DFT results

1. tetraindium triselenide (In₄Se₃) (Pnnm): PBE calculated band gap 0.17 eV [measured: band gap 0.64 eV (orthorhombic, direct)]